r2SCAN predicts that ordered Hf0.75Ti0.25C(100) (space group Pm-3m) (remark: on the HfTiC2 side of (100), C next to Hf, H to C and Hf) has a CH4 dissociation barrier relative to the adsorbed molecule at the r2SCAN level of 1.17 eV, a r2SCAN activation energy for CH4 dissociation from the gas phase of 1.033 eV and an energy of the CH4 dissociation transition state with the r2SCAN functional of 1.03 eV.